K2YSbTe4 (space group P2/m), neutral Y vacancy, 32-atom cell | r2SCAN+rVV10 (remark: doubtful: the moment doesn't fit the electron count, so bands are partly filled on this k-mesh) | total spin magnetic moment of the cell 2.85 μ_B | largest local magnetic moment (spin contribution) 0.184 μ_B